formula  method  work of separation W_sep [J m-2]  d_min (film–substrate) [Å]  dipole-induced potential shift at the interface [eV]
Pm-3m TlCl(100) on R-3 La4Ti3O12(10-14)  r²SCAN+rVV10  0.609  2.49  -0.290